Computed values

When Ta2Ag (P-3m1) is calculated with GGA-PBEsol, the bulk modulus is 178 GPa.
We ran GGA-PBEsol on Ni2In-type Mg2Sn and found that its bulk modulus is 47 GPa. When Mg2Sn (Fm-3m) is measured, the bulk modulus is 41.3 GPa (Voigt average from measured stiffnesses).
When RbYS2 (R-3m) is calculated with GGA-PBEsol, the bulk modulus is 47 GPa.
When wurtzite InN (P63mc) (-0.5% uniaxial strain along [0001]) is calculated with GGA-PBEsol, the bulk modulus is 136 GPa. In the lab, unstrained InN (wurtzite, P63mc) shows a bulk modulus of 140 GPa (X-ray).